Relaxed structures from a DFT study of the reaction SiH4* → SiH3* + H* on Ru/Si-terminated CsCl-type RuSi(110) precovered with 6.2 CO per nm²

They can include metastable forms and reference structures, such as a clean host or a free molecule. Learned potentials proposed many of the starting structures, and made any amorphous part.

A slab (C6O6Ru32Si32), relaxed in rev-vdW-DF2 with the first 32 atoms held:
76
Lattice="10.1525 0 0 -3.3842 9.5719 0 0 0 22.5" pbc="T T F"
Ru 0.846 1.196 6
Si 3.384 1.196 6
Ru 5.922 1.196 6
Si 8.46 1.196 6
Si 0 3.59 6
Ru 2.538 3.59 6
Si 5.076 3.59 6
Ru 7.614 3.59 6
Ru -0.846 5.982 6
Si 1.692 5.982 6
Ru 4.23 5.982 6
Si 6.768 5.982 6
Si -1.692 8.375 6
Ru 0.846 8.375 6
Si 3.384 8.375 6
Ru 5.922 8.375 6
Si 0 0 8.072
Ru 2.538 0 8.072
Si 5.076 0 8.072
Ru 7.614 0 8.072
Ru -0.846 2.393 8.072
Si 1.692 2.393 8.072
Ru 4.23 2.393 8.072
Si 6.768 2.393 8.072
Si -1.692 4.786 8.072
Ru 0.846 4.786 8.072
Si 3.384 4.786 8.072
Ru 5.922 4.786 8.072
Ru -2.538 7.179 8.072
Si 0 7.179 8.072
Ru 2.538 7.179 8.072
Si 5.076 7.179 8.072
Ru 0.916 1.139 10.135
Si -0.001 3.589 10.133
Ru 2.583 3.552 10.117
Ru 7.565 3.621 10.118
Ru -0.921 6.032 10.135
Si 3.388 1.188 10.167
Ru 5.925 1.19 10.175
Si 8.48 1.229 10.159
Si 5.073 3.585 10.159
Si 1.671 5.947 10.159
Ru 4.223 5.983 10.174
Si 6.758 5.982 10.167
Ru 0.87 8.35 10.167
Si -1.695 8.371 10.157
Si 3.383 8.374 10.162
Ru 5.894 8.395 10.167
Ru -0.789 2.404 12.073
Ru 0.79 4.777 12.074
Si -0.006 0.041 12.2
Si 6.845 2.433 12.198
Si 3.307 4.74 12.195
Si 0.004 7.131 12.201
Si 5.062 7.216 12.198
Si 1.7 9.531 12.197
Ru 7.579 0.056 12.348
Si 1.672 2.44 12.317
Ru 4.182 2.407 12.303
Ru 5.948 4.743 12.303
Si 8.475 4.737 12.313
Ru 2.575 7.125 12.348
Ru 7.538 7.209 12.316
Ru -0.789 9.512 12.316
C 2.447 0.047 14.212
C 7.728 0.112 14.237
C 4.488 2.204 14.176
C 5.625 4.93 14.175
C -2.48 7.078 14.211
C 2.423 7.069 14.237
O 4.695 2.063 15.302
O 5.398 5.05 15.3
O 2.344 0.119 15.358
O 7.819 0.156 15.387
O -2.393 6.977 15.357
O 2.332 7.027 15.387
